Simulation summary

Within B3LYP-D4/C-PCM, the Sc(OH)2(H2O)-NHSc(OH)2(H2O) cluster model of ScN at the first transition state of scandium–nitrogen bond scission by HF2⁻ in water (3 further explicit waters, etchant at 1 mol/L, a path on which the metal first binds the new group; at this point: Sc-F forms) is found to have a Sc-N distance (bond to the leaving group) of 2.197 Å, a magnitude of the imaginary frequency of 115 cm-1, a Sc-F distance (forming bond) of 2.736 Å and an angle between the forming bond and the bond to the leaving group of 144 degrees.